{"formula": "AuPd5Sn6", "sg": "P-3m1, #164", "xc": "TPSS", "DOS within ~0.4 eV of EF [states/eV per atom]": 0.408}